First-principles data

## AlB3N2P2 in Cm
rev-vdW-DF2 results
orientationally averaged effective hole mass (harmonic average): 0.451 m_e

## GeSiO4 in P21
DFT-PBE results
remark: doubtful
orientationally averaged effective hole mass (harmonic average): 2.916 m_e

## BN in Fmm2
GFN1-xTB (tight binding) results
remark: doubtful
orientationally averaged effective hole mass (harmonic average): 1.361 m_e

## ordered Mg0.2Zn0.8O in Imm2, +2.4% uniaxial strain along [010]
DFT-PBEsol results
remark: doubtful
orientationally averaged effective hole mass (harmonic average): 0.576 m_e